At the LAK on r2SCAN geometries level, a Zn atom (neighbours O at 2.00, 2.01, 2.03, 2.03 and 2.17 Å; nearest metal In at 3.04 Å; 2.41 Å from the defect) at interstitial H (charge +1; as a hydroxyl; nearest metals Zn at 2.3 Å, Zn at 2.4 Å, Zn at 2.5 Å, In at 2.5 Å and In at 2.7 Å) in amorphous-phase InGaZnO₄ (remark: such values missed their lab check; a learned potential made the glass) shows an electric quadrupole interaction constant C_Q(⁶⁷Zn) of 11.2 MHz and an asymmetry parameter η of the electric field gradient tensor of 0.86.